Simulation summary

Task: estimate the r²SCAN result for Li2Ba4SrGa2P4H2S2 (Pm).
Answer: E$_{form}$ -1.21 eV atom⁻¹